DFT results

DFT-r2SCAN gives orthorhombic Zn5Cu4Sc2 (Fmmm) a permittivity at 633 nm (ε1) of -10 and a permittivity at 633 nm (ε2) of 19.
r2SCAN+U+rVV10 gives monoclinic VCs2Cl4F2 (C2/m) a field gradient Vzz (F) of 4.97 ×10²¹ V/m² and a field gradient's asymmetry (F) of 0.20.
r2SCAN shifted to the HSE06 gap gives wulfenite (PbMoO4) (I41/a) a refractive index at 589 nm (across c) of 2.39 and a refractive index at 589 nm (along c) of 2.29. In the lab, it shows a refractive index of 2.404 (wulfenite, at 589 nm, in the basal plane) and a refractive index of 2.4432 (at 404.66 nm, along c, 292.65 K).
r2SCAN+U gives monoclinic SnNpK2Cl8 (P2/m) a mean Bader basin volume (K) of 21.9 Å³, a mean Bader basin volume (Np) of 18.6 Å³, a mean Bader basin volume (Sn) of 24.0 Å³ and a mean Bader basin volume (Cl) of 37.0 Å³.